1. Li8PbO6 (octalithium plumbate) in R-3, no. 148: r²SCAN electron effective mass in the ab plane 0.83 m₀, c-axis electron effective mass 0.69 m₀